| crystal | system | method | remark | result |
|---|---|---|---|---|
| bilayer of GaSe-type GaInSe2 (Se-Ga-In-Se from the bottom) on SnSe2 in AbC CbbC stacking | sites lettered from the bottom, anions in capitals, strained to a common lattice | HSE06-D3(BJ) on r²SCAN+rVV10 geometries | not checked against measurements; sensitive to the layer spacing, which this method didn't relax | energy relative to AbC AccA stacking 123.66 meV per unit cell |
| bilayer of GaSe-type Ga2SSe (S-Ga-Ga-Se from the bottom) on ZrS2 with its upper layer shifted 5/12 of the cell's long diagonal from AbC CbbC stacking | sites lettered from the bottom, anions in capitals, strained to a common lattice, AbC AccA is at 1/3 | r²SCAN+rVV10 | not checked against measurements | energy relative to AbC AccA stacking 9.15 meV per unit cell; van der Waals gap (distance between facing atomic planes) 3.147 angstrom; electrostatic potential offset between vacuum plateaus (top minus bottom) 255.0 mV |
| bilayer of GaSe-type GaInS2 (S-Ga-In-S from the bottom) on SnSe2 midway between AbC AccA and AbC BaaB stacking | sites lettered from the bottom, anions in capitals, strained to a common lattice | optB86b-vdW | not checked against measurements; sensitive to the choice of valence shells | energy relative to AbC AccA stacking 14.93 meV per unit cell; van der Waals gap (distance between facing atomic planes) 3.196 angstrom |